With hybrid DFT (HSE06), we obtain for monoclinic Ba$_4$SrCaO$_6$ (#12) a theoretical band gap of 3.5 eV.
With HSEsol, we obtain for the (100) face of tetragonal BaMg$_2$Si$_2$ (#139) (6.9 Å thick layer) a theoretical band gap of 0.0 eV.
With PBE0, we obtain for the Au$_\text{Sn}$ defect in Ruddlesden-Popper barium orthostannate (site fraction 1/5) a theoretical HOMO-LUMO energy gap ΔE$_{HL}$ of 2.185 eV, a total magnetization of the cell of 1 μ_B and a maximum atom-resolved spin moment of 0.427 μ_B.
Calculations on the Br$_\text{O}$ defect in rutile-type ruthenium(IV) oxide (site fraction 1/16) with hybrid DFT (HSE06) yield a substitution energy E$_{sub}$ of 4.0 eV.
Calculations on the neutral V$_\text{Ti}$ defect (11-fold site) in tetragonal Ti$_5$GaSi$_2$ (#140) (32-atom host supercell) with DFT (PBEsol) yield a density of states within about 0.4 eV of the Fermi energy of 1.089 states/eV per atom.
Calculations on tetragonal Mo$_4$Cr$_3$ (#139) with PET-OMat-S (machine-learned potential) yield a compression modulus of 234 GPa.
With hybrid DFT (HSE06), we obtain for monoclinic Mg$_2$Ru$_2$P (#12) a density of states within about 0.4 eV of the Fermi energy of 0.235 states/eV per atom.
Calculations on the Pb$_\text{Sn}$ defect in tetragonal Sr$_2$SnO$_4$ (strontium orthostannate) (#138) (site fraction 1/4) with hybrid DFT (HSE06) yield a unit-cell edge length a of 5.853 Å, a c of 12.38 Å, a mean dopant–neighbour distance over the 6 closest atoms of 2.133 Å and a ΔV$_{atom}$/V$_{atom}$ of 2.121 %.
With rev-vdW-DF2, we obtain for a sheet of MoSeTe (P63mc) (1 layer) (remark: doubtful) a conduction band minimum below the vacuum level of 4.4 eV.
With PET-MAD-S 1.6 (machine-learned potential), we obtain for monoclinic PbGeSn$_4$S$_4$TeSe (#8) a ΔE$_f$ of -0.4 eV atom⁻¹.
Calculations on the Nb$_\text{Hf}$ defect in hexagonal HfZrN$_2$ (#187) (site fraction 1/9) with DFT (r2SCAN) yield a unit-cell edge length a of 3.155 Å, a c of 5.464 Å, a mean dopant–neighbour distance over the 6 closest atoms of 2.255 Å and a ΔV$_{atom}$/V$_{atom}$ of -0.508 %.
With HSE12s, we obtain for Ta substituting for Nb (site 2 of 2) in Nb2MoSe4Te2 (P3m1) (12.5% Ta) (remark: doubtful: the cells may be in different spin or electronic states, so their differences needn't come from the stated change) a total magnetization of the cell of 4.475 μ_B and a maximum atom-resolved spin moment of 0.782 μ_B.